DFT (r2SCAN) run on Zn7HgMg24O32 in #111 finished: net magnetic moment μ = 0.00 Bohr magnetons per atom
DFT (r2SCAN) run on PtNi7(110) surface in #225 finished: work function φ = 4.58 eV
DFT (r2SCAN) run on W3Ta in #71, Cu as a dilute alloying solute finished: dilute heat of solution of Cu = 1.89 eV, ΔH_sol(Cu) at saturation = 1.89 eV, relaxation volume of the Cu solute = -2.3 Å^3, heat of solution at saturation minus that from the element = 0.00 eV
DFT (PBEsol) run on B18C5N17 in #82 finished: density = 3.47 g/cm^3, DOS(EF) = 0.11 per eV per atom
RPBE run on La18OTe35(001) surface in #6 finished: N adsorption energy (RPBE) = 0.45 eV
r2SCAN+rVV10 run on Cr3Bi2O12 in #15 finished: bulk elastic modulus = 66 GPa
DFT (r2SCAN) run on CuI in #164 finished: density = 5.71 g/cm^3, ΔE vs. competing phases = 14 meV atom⁻¹, E_coh per atom = 2.78 eV atom⁻¹; vs experimental value: CuI (F-43m): cohesive energy 123 kcal/mol, or 2.67 eV per atom; CuI (marshite, F-43m): density 5.68 g/cm³ (measured specific gravity)
DFT (r2SCAN) run on Ca2Rh3Si in R-3m, (01-12) surface finished: E_surf = 1.35 J/m²
DFT (r2SCAN) run on AlPd2Mg in #139 finished: cell volume per atom = 14.8 Å^3/atom
r2SCAN+rVV10 run on Au3Cu3Cs2S4 in #2 finished: shear elastic modulus = 9 GPa, Young modulus = 24 GPa
DFT (r2SCAN) run on LaPd5Hg2 in I4/mmm, (001) surface finished: work function φ = 4.54 eV
DFT (r2SCAN) run on BaCu2SnS4 in C2221 finished: net magnetic moment μ = 0.00 Bohr magnetons per atom
DFT (r2SCAN) run on Ni3Ir2Cu2Pb in P4/nmm finished: density = 12.70 g/cm^3, ΔE vs. competing phases = 114 meV atom⁻¹, E_coh per atom = 4.75 eV atom⁻¹, DOS(EF) = 0.84 per eV per atom
DFT (r2SCAN) run on Ca2Cu2Si in I4/mmm, (103) surface (remark: perhaps lowered by a distortion) finished: E_surf = 0.65 J/m²
DFT (r2SCAN) run on Cs5TlTa5VF36 in P-1 finished: cell volume per atom = 17.7 Å^3/atom
DFT (r2SCAN) run on Be3Tc in #194 finished: shear elastic modulus = 59 GPa, Young modulus = 159 GPa